First-principles data

| Crystal | Method | Remark | D(0 K) [eV] |
|---|---|---|---|
| gas-phase dissociation MoEtCl3⁺ (rearranged) → MoCl3⁺ + C2H5 | ωB97M-V//ωB97X-D3(BJ) | not checked against measurements | 3.00 |
| gas-phase dissociation SiF2(SMe)⁻ → SiF2⁻ + SMe | ωB97M-V//ωB97X-D3(BJ) | not checked against measurements | 3.59 |